Calculated properties

Compound & Symmetry & System & Functional & Remark & Result \\
\hline
tetragonal MnCuCo₄Sn₂ & No. 123 & 1/1 SL & r2SCAN & doubtful: it relaxed to a cell whose proportions differ from the given one's by over 8% & C$_{13}$ 125.1 GPa; C$_{33}$ 195.9 GPa; C$_{44}$ 118.8 GPa; largest atomic spin magnetic moment 3.549 μB; VRH Poisson's ratio 0.282; longitudinal acoustic velocity (polycrystalline average) 5.185 km/s \\
HfCuGa & P6$_{3}$/mmc & - & MACE-MPA-0 (machine-learned potential) & - & atomic volume 16 Å³/atom \\
WCo$_{4}$Cu & F$\bar{4}$3m & - & r2SCAN & doubtful: a missing or small moment may come from starting with too little spin, or none & spectral reflectance at 589 nm 64.90 %; refractive index at a wavelength of 589 nm 3.457; refractive index at a wavelength of 193 nm 1.128 \\
Ga$_{4}$P$_{2}$AsSb & I$\bar{4}$ & - & rSCAN & - & atomic volume 23 Å³/atom \\